DFT results

With mBJ, we obtain for BaCdGeS4 (space group P21/m) a hole effective mass (harmonic mean over directions) of 1.197 m0 and a 50th-percentile optical transition energy of 6.904 eV.
With DFT-PBEsol, we obtain for PbCd2SeTe2 (space group #156) (at 2 GPa) a hole effective mass (harmonic mean over directions) of 0.305 m0.
With WC, we obtain for strontium nickel platinum oxide (Sr2NiPtO6) (space group #164) (on the lattice of Ba2NiPtO6) a hole effective mass (harmonic mean over directions) of 2.782 m0.
With AM05, we obtain for BeCd3S4 (space group I-42m) (+2% uniaxial strain along [110]) a hole effective mass (harmonic mean over directions) of 0.397 m0.
With TM, we obtain for 9R perovskite BaSiO3 (+0.75% biaxial strain in the (0001) plane) a hole effective mass (harmonic mean over directions) of 1.833 m0.
With BLYP, we obtain for ordered Zn2SnS1.5Se1.5 (space group #8) (remark: doubtful) a hole effective mass (harmonic mean over directions) of 1.433 m0.
With r2SCAN+rVV10, we obtain for ordered Mg0.5Hg0.5S0.25Se0.75 (space group #160) a hole effective mass (harmonic mean over directions) of 0.183 m0.
With mBJ, we obtain for Ag2ZnGeSe2Te2 (space group #5) a hole effective mass (harmonic mean over directions) of 0.306 m0.
With GLLB-SC, we obtain for ordered Mg0.25Zn0.75Se0.25S0.25Te0.5 (space group #8) a hole effective mass (harmonic mean over directions) of 0.310 m0.
Calculations on KGaBr6 (space group P1) (on the lattice of RbGaBr6) with EV93 (remark: doubtful) yield a hole effective mass (harmonic mean over directions) of 3.699 m0.
With r2SCAN+D3(BJ), we obtain for C8H6N2O2S4 (space group #2) (at 1.5 GPa) a hole effective mass (harmonic mean over directions) of 0.616 m0.
Calculations on delafossite CuInO2 (+4.5% shear strain between [1-100] and [11-20]) with DFT-HSE06 (remark: doubtful) yield a hole effective mass (harmonic mean over directions) of 2.108 m0.